formula & system & method & remark & thermochemical threshold energy at 0 K [eV] \\
\hline
gas-phase electron-impact dissociative ionization TaCl(NH2) + e⁻ → NH2⁺ + TaCl + 2e⁻ & - & ωB97M-V//ωB97X-D3(BJ) & not checked against measurements; a ground state's spin is unsure; spin-contaminated & 15.70 \\
the gas-phase dissociative ionization e⁻ + SiH3O → SiH3 + O⁺ + 2 e⁻ & parent molecule: siloxy radical & PBE0-D3(BJ)//ωB97X-D3(BJ) & not checked against measurements & 18.31 \\
gas-phase electron-impact dissociative ionization PO2(OH) + e⁻ → OH⁺ + PO2 + 2e⁻ & - & B2GP-PLYP-D3(BJ)//ωB97X-D3(BJ) & not checked against measurements & 17.37 \\
F⁻ production by DEA to gas-phase IrF2Cl with IrFCl as the neutral fragment & - & CCSD(T)//ωB97X-D3(BJ) & not checked against measurements & -0.09 \\
gas-phase dissociative ionization e⁻ + HfF4(PMe3) → HfF3(PMe3)⁺ + F + 2 e⁻ & - & B2GP-PLYP-D3(BJ)//ωB97X-D3(BJ) & not checked against measurements & 12.23 \\
the gas-phase dissociative electron attachment e⁻ + BOBr → BO + Br⁻ & - & ωB97M-V//ωB97X-D3(BJ) & not checked against measurements & 1.19 \\
the gas-phase ion-pair formation e⁻ + NbH → Nb⁺ + H⁻ + e⁻ & - & B2GP-PLYP-D3(BJ)//ωB97X-D3(BJ) & not checked against measurements; an atom's spin-orbit lowering may be too small & 8.81 \\
reaction In(NCO)(g) + e⁻ → In⁺(g) + NCO⁻(g) + e⁻ & - & r2SCAN-D4//ωB97X-D3(BJ) & not checked against measurements & 6.66 \\